Task: estimate the DFT (PBE) result for SnWO5 (I4mm).
Answer: calculated min. direct gap 1.934 eV

Q: What does HSE06+D3(BJ) give for ordered Mg0.625Zn0.375S0.5Se0.5 (Cm) (on the lattice of Cd5Zn3S4Se4)?
A: The calculated electronic band gap is 2.79 eV.